Calculated properties

When Si substituting for Al (site 2 of 2) in InAlO3 in R3 (on 1 of 8 sublattice sites) is calculated with DFT (PBEsol), the unit-cell parameter a is 5.087 angstrom, the c-axis length is 15.00 angstrom, the mean dopant-site bond length (CN = 6) is 1.833 angstrom and the relative change in mean atomic volume is 0.268 %.

When La2Pd6P(0001) in R-3m (11.3 Å thick film) is calculated with DFT (PBEsol), the surface energy per unit area is 1.11 J/m^2.